First-principles data

Rh(111) (clean surface), S atom (bonded to 4 F, and to 2 Rh of the surface) of intact adsorbed SF4, surface concentration Γ = 1.01 nm⁻² by PBEsol ΔSCF on r²SCAN+rVV10 geometries (remark: its lab check passed, but had no case like this) -> S 2p3/2 binding energy (referenced to the Fermi level, calibrated to one measured line) 166.63 eV
rutile-type TiO2, (100)-oriented film, in-plane lattice fixed to that of MoO2, space group C2, axes as in undistorted rutile by DFT (PBEsol) (remark: not checked against measurements) -> lattice parameter along the a axis 4.580 angstrom, lattice parameter b 4.846 angstrom, c 2.773 angstrom, volume per f.u. 30.77 Å^3, maximum deviation of the cell angles from 90° 0.1 degrees
a-In–Ga–Zn–O with cation ratio In:Ga:Zn = 1:3:2, O atom (neighbours Ga at 1.83 Å (which has 4 O), Zn at 1.92 Å (4 O), Zn at 1.92 Å (4 O); 3.5 Å from the defect) at an O vacancy (charge 0; the missing O was bonded to 2 In and 1 Ga; nearest metals Ga at 1.6 Å, In at 1.7 Å, In at 2.2 Å, Zn at 2.7 Å and Ga at 2.7 Å) by r²SCAN with a full core hole (remark: such values missed their lab check; a learned potential made the glass) -> change in oxygen K-edge X-ray absorption onset energy from that of the same atom without the defect 0.05 eV, defect-induced shift of the same atom's O K-edge absorption centroid 0.40 eV
the gas-phase reaction SiEt4 + H2S → SiEt3(SH) + C2H6 by transition-state theory on PBE0-D3(BJ) (remark: not checked against measurements; the barrier from the reactants' complex may be much higher) -> log10(k′/s⁻¹), with k′ the pseudo-first-order rate constant at 100 Pa co-reactant and 200 °C -18.8, log10(k′/s⁻¹), with k′ the pseudo-first-order rate constant at 100 Pa co-reactant and 300 °C -15.0, log10(k′/s⁻¹), with k′ the pseudo-first-order rate constant at 100 Pa co-reactant and 400 °C -12.3